Calculated properties

ScSiTe₃ (P-31m, trigonal) / QSGW / theoretical smallest direct gap 2.048 eV
CdHg₂ZnTe₄ (P-4m2, tetragonal) / LDA / elastic constant C44 22.95 GPa / Poisson's ratio (Hill average) 0.345 / longitudinal speed of sound in a polycrystal 3.145 km/s / transverse speed of sound in a polycrystal 1.530 km/s / elastic Debye temperature 161.0 K
delta-hafnium nitride, -1% equibiaxial strain in (111) / PBEsol / phonon-limited resistivity at 300 K 10.6 μΩ cm; vs experiment: unstrained HfN (NaCl type, Fm-3m): resistivity 32 μΩ cm
D022 vanadium trialuminide, -0.8% uniaxial deformation along [100] / r2SCAN / volume 14.4 Å³/atom
CoCd₂O₃ (Cc, monoclinic) / r2SCAN (remark: not the ground state) / net moment 0.51 μB/atom
InAl₂GaAs₂Sb₂ (Pm, monoclinic) / HISS / volume 26.9 Å³/atom
Cu₂CdSnSTe₃ (Cm, monoclinic), under 0.5 GPa pressure / PBEsol (remark: without LO-TO splitting) / top optical phonon 292 cm-1
K2GaBC2 (C2/m) / AM05 (remark: doubtful: it includes the strain energy of another functional's geometry) / energy of mixing from KBC and KGaC in the P63/mmc structure 102.9 meV/atom
Cs2GeCl2Br2 (I4/mmm) / LDA / energy of formation -1.92 eV/atom
CoNiCu₁₀ (C2/m, monoclinic) / optB88-vdW / density of states within about 0.4 eV of the Fermi level 0.621 states/eV per atom / spin polarisation near the Fermi level -33.50 % / largest spin moment on one atom 1.165 μB
CrRh₃ (Pm-3m, cubic) / PBEsol / energy of formation -0.12 eV/atom
CoPt₂NiSi₂ (R3m, rhombohedral), -0.75% equibiaxial strain in (0001) / r2SCAN / volume 13.6 Å³/atom
dihafnium sulfide (Hf₂S) (P6₃/mmc, hexagonal), +1.2% uniaxial deformation along [11-20] / optPBE-vdW (remark: without LO-TO splitting) / top optical phonon 305 cm-1
InGa₂AlAs₄ (Pmm2, orthorhombic) / HSE06 / theoretical band gap 1.26 eV
CsRbAuCl (F-43m, cubic) / PET-MAD-S 1.6+D3(BJ) (machine-learned potential) / longitudinal speed of sound in a polycrystal 2.200 km/s / transverse speed of sound in a polycrystal 1.295 km/s / elastic Debye temperature 131.4 K
ZnPSeS2 (C2/m) / r2SCAN+D3(BJ) / hole mass (harmonic mean over directions) 0.628 m_e
InGaPSb (P3m1), -2% biaxial strain in the (0001) plane / r2SCAN / strain normal to the (0001) plane 0.966 %
Ca₂SbH (P4/nmm, tetragonal) / PET-MAD-S 1.6 (machine-learned potential) / lowest optical phonon at the zone centre (negative if imaginary) 69.35 cm⁻¹
InGaAl2N3As (Pm) / LAK / density of states within about 0.4 eV of the Fermi level 0.072 states/eV per atom
TiTaSb (I4/mmm, tetragonal) / PET-MAD-S 1.6 (machine-learned potential) / lowest optical phonon at the zone centre (negative if imaginary) 88.02 cm⁻¹
BeAg₂SnTe₄ (I-42m, tetragonal) / PET-OMat-S (machine-learned potential) / elastic constant C44 20.99 GPa / highest zone-centre vibration of the computed cell 432.5 cm⁻¹ / Poisson's ratio (Hill average) 0.331 / longitudinal speed of sound in a polycrystal 3.296 km/s / transverse speed of sound in a polycrystal 1.656 km/s / elastic Debye temperature 176.0 K
MgPrZn (P-62m, hexagonal) / r2SCAN+SOC / net moment 0.92 μB/atom
Li₂TlAsI₆ (R-3, rhombohedral) / RS-DDH / theoretical band gap 2.87 eV
ZnSnP2 (P-4m2), +1.6% biaxial strain in the (001) plane / SCAN / volume 22.8 Å³/atom